First-principles data

Task: estimate the r²SCAN ΔSCF on r²SCAN+rVV10 geometries result for a C atom (bonded to H and 2 C; one of 5 alike) of intact adsorbed aniline on hydroxylated (001) surface of monoclinic HfO2 with 7.6 bridging OH groups per nm² (at a coverage of 0.95/nm²) (remark: its lab check passed, but had no case like this).
Answer: C 1s core ionization energy (relative to the vacuum level of the surface with no adsorbate, calibrated using one experimental peak) 289.86 eV

Task: estimate the r²SCAN ΔSCF on r²SCAN+rVV10 geometries result for a C atom (in C2HF3O2; bonded to 3 F and C) of reacted CF3COOH (turned into C3H4F3O2 (with CH3 from the slab, on Si)) on amorphous SiO2 with 2.1 OSiMe3 and 2.1 OH per nm² (coverage 0.69 per nm²) (remark: its lab check passed, but had no case like this; one small patch, and a learned potential made the glass; the surface is metastable, as it has a lower form; other products may be lower).
Answer: C 1s core ionization energy (relative to the vacuum level of the surface with no adsorbate, calibrated using one experimental peak) 297.03 eV